Calculated properties

amorphous SiO2 with 4.1 OH/nm², band of the Si-O stretch of OH bonded to Si (one mode per cell) at the reacting site after the step O-H* + SiPh(OMe)3 → O-SiPh(OMe)2* + MeOH, 1.5 nm² cell by r2SCAN+rVV10 (remark: not checked against measurements; one small patch, and a learned potential made the glass; the product may have lower forms) => out-of-plane IR intensity per cell 42 km/mol